When the (20-1) surface of Ag2Te2S [C2/m] is calculated with r2SCAN+rVV10, the surface energy is 0.35 J/m^2.